Simulation summary

Formula  Case  Method  Remark  Result
rocksalt MgO with 1 Mg replaced by Cd in a supercell of 16 formula units  stress-free, space group Im-3m  r²SCAN+rVV10  not checked against measurements  effective coordination number of Cd 6; largest displacement of Cd from its ideal site 0.00 Å; largest displacement of O from its ideal site 0.11 Å
amorphous In-Ga-Zn oxide (In:Ga:Zn = 1:2:1)  Ga atom (bonded to 4 O at 1.81 to 1.92 Å), defect-free, quenched sample 7  LAK on r²SCAN geometries  such values missed their lab check; a learned potential made the glass; the sign means little, as η is near 1  quadrupole coupling C_Q of ⁷¹Ga -17.3 MHz
amorphous gallium zinc oxide with an atomic Ga:Zn ratio of 2:1  Ga atom (bonded to 4 O; 3.89 Å from the defect) at an O vacancy (charge +2; the missing O was bonded to 2 Ga and 1 Zn; nearest metals Ga at 2.0 Å, Ga at 2.4 Å, Zn at 2.9 Å, Ga at 3.0 Å and Zn at 3.7 Å)  HSE06 on r²SCAN geometries  such values missed their lab check; a learned potential made the glass; includes a lasting rearrangement of the glass  quadrupole coupling C_Q of ⁷¹Ga -18.2 MHz
gas-phase reaction CH2CNCCH → CH2CN + CHC  -  r²SCAN+rVV10//PBE0-D3(BJ)  not checked against measurements  reaction enthalpy at 298 K 355.3 kJ/mol
isolated Bi adatom on the bare RuAl(110) surface  unreacted with the surface  DFT (PBEsol)  the same calculation in r2SCAN+rVV10 missed its lab check  binding energy against the free atom (positive if bound) 4.20 eV
the aqueous cleavage of the Si-N bond of SiF3-N(CH3)SiH3 (a cluster model of SiCN) by HF with H3O⁺  3 further explicit waters, etchant at 1 mol/L, its parts already together, associative path  ωB97M-V/SMD//B3LYP-D4  this method missed its lab check; the change with temperature is unreliable; rough, as its top isn't a saddle; ωB97M-V's Si-N barriers are far below those from measured etch rates  Gibbs energy barrier at 80 °C (largest rise from the reactants or any minimum reached first, even off the path) 59.8 kJ/mol; log10 of the Eyring rate per bond in s⁻¹ (80 °C, 1 mol/L of preassociated etchant) 4.0
saddle-point configuration for an inward F hop at the (Al,Ir)-terminated IrAl(110) surface  the most weakly bound atom of an adsorbed layer of 5.9 F atoms/nm² (3 per cell), with the others left on the surface, between its most stable site on the surface and that up to 2.15 Å deep  rev-vdW-DF2  a whole plane shifted sideways, so it may depend on the slab's size; the saddle leads to a state with another adatom moved  height of F above the clean surface's top atoms -1.12 Å; distance from F to the nearest Al 1.86 Å; distance from F to the nearest Ir 2.15 Å; distance from F to the nearest other F of the layer 4.83 Å; Bader charge of F -0.93 e
clean 2×1 Si(001) with all top-layer sites occupied by arsenic  neutral In atom on Si's site, 2.36 nm² cell  RPBE//r²SCAN+rVV10  r2SCAN+rVV10 missed its lab check; includes a rearrangement of the surface  segregation energy from the ninth atomic layer to the third atomic layer (under a dimer row) (negative if favourable) 0.27 eV